Calculations on a Se vacancy plus one Cl atom near the interface of amorphous HfO2 on monolayer WSe2 (1.6 Å from interface 1 in monolayer WSe2) with HSE06+D3(BJ) (remark: one site in one model; a metastable level; this method missed its lab check) yield a Fermi level at the +1/0 charge-state crossover, relative to the monolayer WSe2 VBM of 1.24 eV.